DFT results

[HSEsol] Ca2Ga2O5 [Ima2]: calculated E_g = 3.85 eV
[hybrid DFT (HSE06)] AlAuCu2 [P4/mmm], cell parameters taken from Pd2AuAl: calculated E_g = 0.00 eV